Calculated properties

| compound | symmetry | system | method | dopant formation energy ΔEf at EF = E_VBM + Eg/2 [eV] |
|---|---|---|---|---|
| YAl7N8 | Pmc21 | Be on Al's site | the study of a defect (r2SCAN, against HSE06's band edges) | 1.03 |
| VAc3O7 | P63, hexagonal | strontium dopant on an actinium site | the study of a defect (r2SCAN, against HSE06's band edges, with one trapped carrier's self-interaction removed) | 0.42 |
| Zn7MgO8 | Cm, monoclinic | lithium dopant on a zinc site | the study of a defect (r2SCAN, against HSE06's band edges, with one trapped carrier's self-interaction removed) | 0.77 |
| VPr3O7 | P63, hexagonal | calcium dopant on a praseodymium site | the study of a defect (r2SCAN, against HSE06's band edges, with one trapped carrier's self-interaction removed) | 0.50 |
| Ta2K3As4O12Cl | P-3, trigonal | germanium dopant on an arsenic site | the study of a defect (r2SCAN, against HSE06's band edges) | 0.95 |
| Sn4ZrMg3I18 | P3, trigonal | indium dopant on a tin site | the study of a defect (r2SCAN+rVV10, against HSE06's band edges, with one trapped carrier's self-interaction removed) | 0.35 |
| Nb2Cu2TlRb3O2Te6 | P-1, triclinic | antimony dopant on a tellurium site | the study of a defect (r2SCAN, against HSE06's band edges, with one trapped carrier's self-interaction removed) | 1.42 |
| rutile GeO2 | P42/mnm | Ga on Ge's site | the study of a defect (r2SCAN, against HSE06's band edges, with one trapped carrier's self-interaction removed) | 0.69 |
| NbY3O7 | C2221, orthorhombic | calcium dopant on an yttrium site | the study of a defect (r2SCAN, against HSE06's band edges) | 0.12 |
| MgGa2SiN4 | I-42m | Zn on Ga's site | the study of a defect (r2SCAN, against HSE06's band edges) | 1.28 |
| Zn2HgGe3I12 | Pm, monoclinic | gallium dopant on a germanium site | the study of a defect (r2SCAN+rVV10, against HSE06's band edges, with one trapped carrier's self-interaction removed) | 0.78 |
| Al7GaAg4Na4O16 | P1, triclinic | beryllium dopant on an aluminum site | the study of a defect (r2SCAN, against HSE06's band edges, with one trapped carrier's self-interaction removed) | 1.45 |
| MgTe2O5 | Pbcn, orthorhombic | antimony dopant on a tellurium site | the study of a defect (r2SCAN+rVV10, against HSE06's band edges, with one trapped carrier's self-interaction removed) | 0.65 |
| NaScC2O6 | R-3, rhombohedral | boron dopant on a carbon site | the study of a defect (r2SCAN, against HSE06's band edges, with one trapped carrier's self-interaction removed) | 0.10 |
| chalcopyrite ZnGeP2 | I-42d | Li on Zn's site | the study of a defect (r2SCAN, against HSE06's band edges) | 0.33 |
| CsSbSe2 | C2/c, monoclinic | tin dopant on an antimony site | the study of a defect (r2SCAN, against HSE06's band edges, with one trapped carrier's self-interaction removed) | 0.77 |
| Rb2CuNbOTe3 | P21/c | Sb on Te's site | the study of a defect (r2SCAN, against HSE06's band edges, with one trapped carrier's self-interaction removed) | 1.37 |
| BaB5C2N2H3 | Cmc21 | Be on B's site | the study of a defect (r2SCAN, against HSE06's band edges) | 0.89 |
| DyGaO3 | Pnma | Zn on Ga's site | the study of a defect (r2SCAN, against HSE06's band edges, with one trapped carrier's self-interaction removed) | -0.07 |
| DyCN2F | Cmcm, orthorhombic | boron dopant on a carbon site | the study of a defect (r2SCAN, against HSE06's band edges, with one trapped carrier's self-interaction removed) | 1.56 |
| RhAlBr2Cl4 | C2/c, monoclinic | beryllium dopant on an aluminum site | the study of a defect (r2SCAN+rVV10, against HSE06's band edges) | 1.58 |
| CdAsSe2Br | C2/m, monoclinic | germanium dopant on an arsenic site | the study of a defect (r2SCAN+rVV10, against HSE06's band edges) | 0.43 |
| WLa6O12 | R-3, rhombohedral | calcium dopant on a lanthanum site | the study of a defect (r2SCAN, against HSE06's band edges, with one trapped carrier's self-interaction removed) | 0.25 |
| GeS2 | I-42d | Ga on Ge's site | the study of a defect (r2SCAN, against HSE06's band edges, with one trapped carrier's self-interaction removed) | 0.13 |
| ZnAgKSiO4 | Pc, monoclinic | boron dopant on a silicon site | the study of a defect (r2SCAN, against HSE06's band edges, with one trapped carrier's self-interaction removed) | 1.14 |
| AlCd2NaO4 | Pmn21, orthorhombic | lithium dopant on a cadmium site | the study of a defect (r2SCAN, against HSE06's band edges, with one trapped carrier's self-interaction removed) | 1.21 |
| Zn7CdMg2Te2O16 | C2221, orthorhombic | lithium dopant on a zinc site | the study of a defect (r2SCAN, against HSE06's band edges, with one trapped carrier's self-interaction removed) | 0.85 |
| SrBi2O6 | P-31m | Sn on Bi's site | the study of a defect (r2SCAN, against HSE06's band edges, with one trapped carrier's self-interaction removed) | 1.53 |
| AlCsTe2 | C2/c, monoclinic | beryllium dopant on an aluminum site | the study of a defect (r2SCAN+rVV10, against HSE06's band edges, with one trapped carrier's self-interaction removed) | 0.00 |
| AlAgO2 | Pna21, orthorhombic | beryllium dopant on an aluminum site | the study of a defect (r2SCAN, against HSE06's band edges) | 1.37 |
| CdBeSi2As4 | I-4, tetragonal | boron dopant on a silicon site | the study of a defect (r2SCAN, against HSE06's band edges) | 0.60 |
| SiTe2 | I-4, tetragonal | boron dopant on a silicon site | the study of a defect (r2SCAN, against HSE06's band edges, with one trapped carrier's self-interaction removed) | 0.84 |